crystal  symmetry  system  theory  remark  surface energy γ [J m-2]
ordered Cs$_{0.2}$Rb$_{0.8}$I  R$\bar{3}$m, rhombohedral  (11$\bar{2}$0) surface plane, 10.4 Å film  HSE06  -  0.15
CuRhScSi$_2$  I$\bar{4}$m2, tetragonal  (100) surface plane, 7.7 Å film  PBEsol  -  1.91
Al$_5$Co$_3$Ru$_2$  P4/mmm, tetragonal  (101) surface plane, 11.3 Å film  r2SCAN  -  2.92
W$_2$Nb  Cmmm, orthorhombic  (100) surface plane, 8.0 Å film  PBEsol  -  3.87
TlInF3  C2/m  (110) surface, 12.5 Å film  r2SCAN  -  0.25
CuInS$_2$ (copper indium sulfide)  Pnma, orthorhombic  (100) surface plane, 19.2 Å film  PET-OMAD-S (machine-learned potential)  -  0.37
Hf8C2N3  C2/m  (100) surface, 10.5 Å film  PET-OMat-S (machine-learned potential)  -  2.66
MgIn$_2$Se$_4$ (magnesium indium selenide)  I$\bar{4}$2m, tetragonal  (101) surface plane, 5.2 Å film  MACE-MPA-0 (machine-learned potential)  -  0.31
SnF3  Fm-3m  (001) surface, 13.0 Å film  PBEsol  -  0.14
V$_2$ZrB$_2$  I4/mmm, tetragonal  (100) surface plane, 8.5 Å film  mBEEF  doubtful: it includes the strain energy of another functional's geometry  3.09
Ga$_2$Ni$_2$YMg  P$\bar{3}$m1, trigonal  (11$\bar{2}$0) surface plane, 6.2 Å film  SevenNet-l3i5 (machine-learned potential)  -  0.99
BiSrAs  Cmcm, orthorhombic  (001) surface plane, 10.8 Å film  MACE-MPA-0 (machine-learned potential)  -  0.37
AlIn$_2$F$_6$  C2/m, monoclinic  (010) surface plane, 14.5 Å film  r2SCAN  -  0.27
Au$_3$Pt  I4/mmm, tetragonal  (100) surface plane, 4.1 Å film  LDA  doubtful: it includes the strain energy of another functional's geometry  1.92
SnRh  P6$_3$/mmc, hexagonal  (10$\bar{1}$0) surface plane, 10.1 Å film  HSE06  doubtful: it includes the strain energy of another functional's geometry  1.21
La5Ag4Cu  P4/mmm  (110) surface, 7.8 Å film  PET-MAD-S 1.6 (machine-learned potential)  -  0.82
Y6CSe3S2  C2/m  (010) surface, 17.4 Å film  BEEF-vdW  doubtful: it includes the strain energy of another functional's geometry  0.93
GaGe$_2$Bi  I$\bar{4}$2d, tetragonal  (110) surface plane, 4.2 Å film  TM  doubtful: it includes the strain energy of another functional's geometry  0.65
Ag$_2$Pd  Pnma, orthorhombic  (001) surface plane, 4.5 Å film  PBEsol  -  1.28
Si$_2$CGe  Fmm2, orthorhombic  (110) surface plane, 8.1 Å film  HSE06  doubtful: it includes the strain energy of another functional's geometry  1.33
InCo$_2$Nb$_2$  P4/mbm, tetragonal  (100) surface plane, 3.5 Å film  LDA  doubtful: it includes the strain energy of another functional's geometry  2.64
Cu$_2$ZrSi$_2$  I4/mmm, tetragonal  (100) surface plane, 11.2 Å film  r2SCAN  -  1.84
GaCdAsS  R3m, rhombohedral  (11$\bar{2}$0) surface plane, 12.1 Å film  r2SCAN  -  0.55
LaTiO$_3$ (lanthanum titanium trioxide)  C2/m, monoclinic  (001) surface plane, 11.7 Å film  r2SCAN  -  1.51